First-principles data

According to ωB97X-D3(BJ), gaseous Ru(CO)3(OH2) (name: aquatricarbonylruthenium) has a maximum C–Ru–O valence angle of 173 degrees.